{"compound": "amorphous InGaZnO4 quenched at 3 K/ps", "system": "O atom (neighbours Ga at 1.89 Å (which has 5 O), Zn at 2.05 Å (4 O), Zn at 2.10 Å (5 O), In at 2.19 Å (4 O)), sample 7, generated by quenching, no defect introduced, smeared by 1 eV, energy axis anchored to the peak position measured for ZnO", "method": "r2SCAN with a full core hole", "remark": "such values missed their lab check; a learned potential made the glass", "leading-edge position of the O K-edge XAS at σ_abs = 0.25 Mb [eV]": 531.71, "O K-edge XAS centroid (528–548 eV) [eV]": 538.56, "X-ray absorption peak energy Ep (O K edge, 1st of 2 peaks) [eV]": 534.9, "hν at the 2nd of 2 O K-edge absorption maxima [eV]": 542.6}